Simulation summary

a substitutional magnesium impurity on a host site 4.0 Å below the stepped (321) face of molybdenum was studied in RPBE on rescaled rev-vdW-DF2 geometries (remark: the same calculation in rev-vdW-DF2 missed its lab check on pure metals), where its substitution energy of Mg for Mo relative to bulk Mg and bulk Mo equals 0.80 eV.